{"formula": "trigonal SrRuTeO6", "sg": "P312", "case": "at a pressure of 10 GPa", "xc": "HSE06", "volume change [%]": -8.553}
{"formula": "rhombohedral Sn2Si3C4Ge", "sg": "R3m", "case": "at a pressure of 1.5 GPa", "xc": "r²SCAN", "volume change [%]": -1.034}
{"formula": "trigonal MgCdSSe", "sg": "P3m1", "case": "at a pressure of 1 GPa", "xc": "r²SCAN", "volume change [%]": -1.743}
{"formula": "BCl3", "sg": "P63/m", "case": "at 2 GPa", "xc": "HSE06+D3", "volume change [%]": -20.58}
{"formula": "rhombohedral selenium", "sg": "R-3", "case": "at a pressure of 8 GPa", "xc": "HSE06+D3", "volume change [%]": -28.44}
{"formula": "tetragonal HfMnAu4", "sg": "P4/mmm", "case": "at a pressure of 4 GPa", "xc": "r²SCAN", "volume change [%]": -2.507}
{"formula": "trigonal Hf2ZrS3Se3", "sg": "P3m1", "case": "at a pressure of 1 GPa", "xc": "HSE06+D3", "volume change [%]": -4.004}
{"formula": "rhombohedral La2FeZnO6", "sg": "R-3", "case": "at a pressure of 10 GPa", "xc": "PBEsol", "volume change [%]": -4.901}
{"formula": "CuAu-ordered GaAlAs2", "case": "at a pressure of 2 GPa", "xc": "PBEsol", "volume change [%]": -2.615}
{"formula": "tetragonal Ca3Ga2O6", "sg": "I4/mmm", "case": "at a pressure of 6 GPa", "xc": "r²SCAN", "volume change [%]": -3.858}
{"formula": "trigonal InGa5Bi6", "sg": "P3m1", "case": "at a pressure of 2 GPa", "xc": "r²SCAN", "volume change [%]": -4.273}
{"formula": "Mg2SeTe", "sg": "I-42d", "case": "at 6 GPa", "xc": "r²SCAN", "volume change [%]": -10.39}
{"formula": "trigonal Al2BP3", "sg": "P3m1", "case": "at a pressure of 4.5 GPa", "xc": "r²SCAN", "volume change [%]": -4.050}
{"formula": "chalcopyrite CuAlS2", "sg": "I-42d", "case": "at 2 GPa", "xc": "PBEsol", "volume change [%]": -2.081}
{"formula": "BaSe3", "sg": "P-421m", "case": "at 0.5 GPa", "xc": "r²SCAN", "volume change [%]": -1.468}
{"formula": "rhombohedral Sn4SiGe5", "sg": "R3m", "case": "at a pressure of 1 GPa", "xc": "r²SCAN", "volume change [%]": -1.695}
{"formula": "tetragonal In2AsN", "sg": "P4/mmm", "case": "at a pressure of 4 GPa", "xc": "r²SCAN", "volume change [%]": -3.670}
{"formula": "Ca3PbS4", "sg": "P4/mmm", "case": "at 8 GPa", "xc": "r²SCAN", "volume change [%]": -10.09}
{"formula": "C40 tantalum digermanide", "case": "at a pressure of 10 GPa", "xc": "r²SCAN", "volume change [%]": -5.318}
{"formula": "trigonal GeSiCSn", "sg": "P3m1", "case": "at a pressure of 5 GPa", "xc": "r²SCAN", "volume change [%]": -4.401}
{"formula": "tetragonal Sr2CdO3", "sg": "I4/mmm", "case": "at a pressure of 4 GPa", "xc": "PBEsol", "volume change [%]": -3.605}
{"formula": "tetragonal Ga2AlN3", "sg": "I-4m2", "case": "at a pressure of 5 GPa", "xc": "r²SCAN", "volume change [%]": -2.323}
{"formula": "tetragonal Al2PAs", "sg": "P-4m2", "case": "at a pressure of 1 GPa", "xc": "r²SCAN", "volume change [%]": -1.161}
{"formula": "tetragonal CoPt8", "sg": "I4/mmm", "case": "at a pressure of 10 GPa", "xc": "r²SCAN", "volume change [%]": -3.464}